Q: What does DFT-PBEsol give for BaO [P4₂/mnm]?
A: The lowest optical phonon at the zone centre (negative if imaginary) is 28.38 cm⁻¹.

Q: What does MACE-MPA-0 (machine-learned potential) give for MnIrRhSn [Pmmm] (on the lattice of MnCoIrSn)?
A: The lowest optical phonon at the zone centre (negative if imaginary) is 122.9 cm⁻¹.

Q: What does DFT-PBEsol give for CuGePS [R3m] (shear strain of +2.25% between the [1-100] and [11-20] directions)?
A: The lowest optical phonon at the zone centre (negative if imaginary) is 71.61 cm⁻¹.

Q: What does PET-MAD-S 1.6 (machine-learned potential) give for CaRhCu₄ [F-43m]?
A: The lowest optical phonon at the zone centre (negative if imaginary) is 97.43 cm⁻¹.

Task: estimate the DFT-HSE06 result for AgInSn [I4mm].
Answer: lowest optical phonon at the zone centre (negative if imaginary) 39.32 cm⁻¹

Task: estimate the DFT-PBEsol result for antiperovskite Ba₃SnO [Pm-3m].
Answer: lowest optical phonon at the zone centre (negative if imaginary) 40.40 cm⁻¹

Q: What does DFT-r2SCAN give for PtNi [R-3m] (fixed CuNi cell)?
A: The lowest optical phonon at the zone centre (negative if imaginary) is 175.8 cm⁻¹.

Task: estimate the r2SCAN+D4 result for Sr₃GaPO₃ [P6₃/mmc].
Answer: lowest optical phonon at the zone centre (negative if imaginary) -160.0 cm⁻¹

Q: What does DFT-r2SCAN give for Mn₄Zn₃GaSi₄ [Amm2]?
A: The lowest optical phonon at the zone centre (negative if imaginary) is 108.3 cm⁻¹.

Task: estimate the PET-OMAD-S (machine-learned potential) result for stannite Cu₂ZnSnSe₄ ((110) plane strained biaxially by -2%).
Answer: lowest optical phonon at the zone centre (negative if imaginary) 54.39 cm⁻¹

Task: estimate the MACE-MPA-0 (machine-learned potential) result for Na₂AgAsS₄ [I-4].
Answer: lowest optical phonon at the zone centre (negative if imaginary) 37.14 cm⁻¹

Q: What does DFT (LDA) give for Pb2ZnSSe2 [Imm2]?
A: The lowest optical phonon at the zone centre (negative if imaginary) is -97.08 cm⁻¹.